Computed values

crystal; space group; system; theory; remark; result
Cd2PI; P3m1; neutral Cd vacancy (4-fold site), 36-atom cell; PBE; doubtful: the moment doesn't fit the electron count, so bands are partly filled on this k-mesh; "net spin magnetization integrated over the cell 1 μB; max. atomic spin moment ms 0.315 μB"
In2Ga3AlSb2As4; No. 8; -; r²SCAN; doubtful: the gap is so narrow that the bands may be inverted; hole eff. mass (directional harmonic avg.) 0.081 m_e
ordered Cd0.75Zn0.25Te; No. 38; -; HSE06@PBE; -; calculated electronic band gap 1.40 eV
TiTa7Al2C6; No. 156; -; r²SCAN; -; density of states N(E) averaged over approximately EF ± 0.4 eV 0.244 states/eV per atom